DFT results

Compound & Symmetry & System & Functional & Remark & Highest-frequency Γ mode without LO–TO splitting [cm⁻¹] \\
\hline
ZrNiSi & Imma & - & DFT (PBEsol) & without LO-TO splitting & 427 \\
ZnN$_2$F$_2$ & C2/m & external pressure of 1 GPa & PBEsol+D3 & without LO-TO splitting & 2302 \\
Pt$_3$Si & Pm-3m & - & DFT-LDA & without LO-TO splitting & 203 \\
Bi$_2$S$_3$ (bismuth trisulfide) & R-3c & - & hybrid DFT (HSE06) & without LO-TO splitting & 298 \\
MnRu$_2$As & Fm-3m & - & SevenNet-0 (machine-learned potential) & without LO-TO splitting & 229 \\
Li2AgBiBr6 & R3 & +3% biaxial strain in the (0001) plane, other dimensions held & DFT (r2SCAN) & without LO-TO splitting & 201 \\
Pb$_3$ZnSe$_3$Te & R3m & using the Pb$_3$CdSe$_3$Te cell parameters & hybrid DFT (HSE06) & without LO-TO splitting & 150 \\
MgAuGa & F-43m & - & DFT (PBEsol) & without LO-TO splitting & 240 \\
CdHgZn$_2$Se$_4$ & P-42m & - & vdW-DF-cx & without LO-TO splitting & 207 \\
Sb$_2$Te$_5$ & Fdd2 & - & PET-OMat-S (machine-learned potential) & doubtful: it relaxed to a cell whose proportions differ from the given one's by over 8%; without LO-TO splitting & 174 \\
L12 Pt$_3$In & - & -0.8% isotropic strain within the (111) plane & DFT (PBEsol) & without LO-TO splitting & 192 \\
MnRh2Ga & Fm-3m & - & MACE-MPA-0 (machine-learned potential) & without LO-TO splitting & 208 \\
Cr3N & P6322 & -4.5% biaxial strain in the (0001) plane & DFT (PBEsol) & without LO-TO splitting & 789 \\
V$_2$Pd & Fmmm & - & hybrid DFT (HSE06) & without LO-TO splitting & 315 \\
Re2SSeTe2 & P3m1, No. 156 & - & rVV10 & without LO-TO splitting & 340 \\
half-Heusler LiAlSi & - & - & PET-OMAD-S (machine-learned potential) & without LO-TO splitting & 372 \\